Calculated properties

orthorhombic TiNi2B4 (Immm, No. 71) | r2SCAN | bulk modulus 264 GPa
hexagonal ZrCuGa (11-24) surface (P63/mmc, No. 194) | r2SCAN | work function 3.94 eV
orthorhombic SnBr2 (stannous bromide) (Pnma, No. 62) | r2SCAN+rVV10 | formation energy -0.84 eV/atom [expt.: formation enthalpy = -63.6 kcal/mol, or -0.919 eV/atom (single crystal, 298 K)]
YCu2ScTe4 (P3m1), neutral Cu vacancy | r2SCAN+rVV10 | change of the net moment by a vacancy 0.00 μB
tetragonal MgAl2GeN4 (I-42m, No. 121) | the study of doping limits (r2SCAN, against HSE06's band edges) | n-type doping limit below the conduction-band bottom 1.66 eV | p-type doping limit above the valence-band top 2.07 eV | higher doping limit 2.07 eV
Cu3Au-type MgPt3 (111) surface | PBEsol | surface energy 1.74 J/m2
cubic ordered Hg0.75Zn0.25S (P-43m, No. 215), point defect Zn_i | the study of a defect (r2SCAN+rVV10, against HSE06's band edges) | defect's formation energy in mid-gap, under the growth that favours it 0.58 eV | interstitial's formation energy in mid-gap, from its element -0.88 eV
monoclinic CdAl4Sb4S (Cm, No. 8) | r2SCAN | formation energy -0.33 eV/atom
tetragonal Fe8Ga (110) surface (I4/mmm, No. 139) | the study of adsorption in BEEF-vdW (on RPBE's structures) | spread of the adsorption energy of O over BEEF-vdW's ensemble 0.21 eV
orthorhombic UMoO5 (Pcca, No. 54) | r2SCAN+U | density 7.04 g/cm³ | energy above competing phases -16 meV/atom
hexagonal Th6MnTl2 (P-62m, No. 189) | r2SCAN | volume 29.2 Å³/atom
Ti6ON2 (P42/mnm), (103) surface | r2SCAN | surface energy 2.54 J/m2
orthorhombic TaIrTe4 (tantalum iridium telluride) (Pmn21, No. 31) | r2SCAN+rVV10 | bulk modulus 38 GPa
Mg8Be7SnTe16 (P1), no spin | HSEsol | density 4.50 g/cm³
Cu7In8GeTe16 (I-4), no spin | HSEsol | volume 30.4 Å³/atom
orthorhombic Y2Ru (Pnma, No. 62) | r2SCAN | formation energy -0.28 eV/atom
Nb2B (I4/mcm), (211) surface | r2SCAN | surface energy 2.87 J/m2
triclinic CuNiSe2 (-111) surface (P-1, No. 2) | r2SCAN | surface energy 0.50 J/m2
YHgCd2 (Cmcm), (110) surface | r2SCAN | surface energy 0.83 J/m2
Hf3Ge2 (P4/mbm), dilute Mo solute | r2SCAN | heat of solution of Mo on Hf's site -0.09 eV | heat of solution of Mo on Hf's site at saturation 0.15 eV | change of volume by one atom of Mo on Hf's site -7.8 Å³ | binding energy of Mo on Hf's site with a vacancy 0.13 eV
rhombohedral Y2AuZn16 (12-32) surface (R3m, No. 160) | r2SCAN | surface energy 1.26 J/m2
CsCl-type uranium antimonide | r2SCAN | density 11.25 g/cm³ | energy above competing phases 150 meV/atom | cohesive energy 4.58 eV/atom | states at Fermi level 0.25 per eV per atom [expt.: USb (Fm-3m): cohesive energy = 930 kJ/mol (heats of formation); USb (NaCl type, Fm-3m): density = 9.98 g/cm³]
hexagonal Zr2RuGa3 (P63/mmc, No. 194) | r2SCAN+rVV10 | largest atomic moment 0.23 μB | magnetisation 0.09 T | size of the spin polarisation at Fermi level 52 % | lead of parallel spins over the best other order 7 meV per magnetic atom
monoclinic ordered Cd0.5Zn0.5Te0.25Se0.75 (C2, No. 5) | r2SCAN+rVV10 | formation energy -0.70 eV/atom